First-principles data

the reaction CCO* → C2* + O* on Rh(111) precovered with 7.9 O per nm² (1.01 nm² cell) was studied in rev-vdW-DF2 (remark: this method missed its lab check on clean surfaces' barriers; the layer rearranges into a higher form than its reference, and a lower one may exist; the search may have missed a lower arrangement of the layer), where its barrier height from the adsorbed reactant to the transition state equals 3.55 eV, its reverse barrier referenced to the products adsorbed separately equals 0.78 eV and its E<sub>TS</sub>(covered) − E<sub>TS</sub>(clean), both relative to the gas phase equals 1.98 eV.
HfCl4 adsorbed on a full inhibitor layer of pyrrole (bound by pyrrole + OH* → C4H4N* + H2O; 3.3 per nm²), less one molecule per cell, on a-HfO<sub>2</sub> (6.7 OH/nm²) (cell footprint 1.19 nm²) was studied in HSE06-D3(BJ)//r2SCAN+rVV10 (remark: not checked against measurements; includes a rearrangement of the surface; one patch of a glass that a learned potential made), where its E<sub>ads</sub> of the molecule (negative = bound) equals -2.49 eV.
A surface Si atom (bonded to 3 Si, and to Ta of the adsorbate; 0.4 Å below the adsorbate-free surface's top heavy atom) beside intact adsorbed TaCl5 on pristine p(2×2)-reconstructed Si(100) with buckled dimers (adsorbate coverage of 0.85 per nm²) was studied in PBEsol ΔSCF on r2SCAN+rVV10 geometries (remark: its lab check passed, but had no case like this; partly dissociated, with a bond stretched by over 18%; at best metastable, as a reacted form is lower), where its silicon 2p3/2 ionisation energy referred to the adsorbate-free surface's vacuum level after calibration against a single measured line equals 104.14 eV and its binding energy offset of the silicon 2p3/2 photoemission peak from the substrate's own peak equals -0.20 eV.
Within optB88-vdW//rev-vdW-DF2, the reaction C6H6* + O* → cyclo[CCHCHCHCHCH]* + OH* on Ir(211) (remark: not checked against measurements) is found to have a ΔE of reaction with adsorbates at infinite separation of 0.54 eV.